Simulation summary

* a-InGaZnO4 obtained at a quenching rate of 3 K ps⁻¹, O atom (bonded to 2 In and 1 Zn; 3.41 Å from the defect) at an O vacancy (charge 0; the missing O was bonded to 2 Ga and 2 Zn; nearest metals Ga at 1.5 Å, Zn at 1.8 Å, Zn at 1.9 Å, Ga at 2.4 Å and Zn at 3.5 Å): LAK on r2SCAN geometries (remark: such values missed their lab check; a learned potential made the glass) ¹⁷O C_Q 4.43 MHz